TaMnFe2C in P4/mmm, no. 123; DFT-r2SCAN; magnetization M 0.00 Bohr magnetons per atom
YFe4Ge6 in I-42m, no. 121; DFT-r2SCAN; magnetization M 0.00 Bohr magnetons per atom
CoGa2TiO6 in R3; r2SCAN+U; magnetization M 0.00 Bohr magnetons per atom
Co2PtSi2 in P4/mbm; DFT-r2SCAN; magnetization M 0.00 Bohr magnetons per atom
CoPt2Cu in R-3m, no. 166; DFT-r2SCAN; magnetization M 0.61 Bohr magnetons per atom
KOsOCl4 in C2/m, no. 12; r2SCAN+rVV10; magnetization M 0.00 Bohr magnetons per atom
Ti2I3Br3 in Pm, no. 6; r2SCAN+U+rVV10; magnetization M 0.00 Bohr magnetons per atom
CuPdO3 in Cmmm; DFT-r2SCAN; magnetization M 0.00 Bohr magnetons per atom
CsRbFeI4 in P-1, no. 2; r2SCAN+U+rVV10; magnetization M 0.00 Bohr magnetons per atom
Na2CuMnI6 in R3, no. 146; r2SCAN+U+rVV10; magnetization M 0.40 Bohr magnetons per atom
LiCaRuF6 in P-31c, no. 163; DFT-r2SCAN; magnetization M 0.11 Bohr magnetons per atom
Ni12Al4C in P4/mmm, no. 123; DFT-r2SCAN; magnetization M 0.12 Bohr magnetons per atom
RbCeCoO4 in P2_1/m, no. 11; r2SCAN+U; magnetization M 0.00 Bohr magnetons per atom
Ba10NiTi8NbO30 in I4/mmm, no. 139; r2SCAN+U; magnetization M 0.02 Bohr magnetons per atom
BaSrMn2O5 in P4/mmm, no. 123; r2SCAN+U; magnetization M 0.00 Bohr magnetons per atom
MgRh14Cu in P4/mmm; DFT-r2SCAN; magnetization M 0.04 Bohr magnetons per atom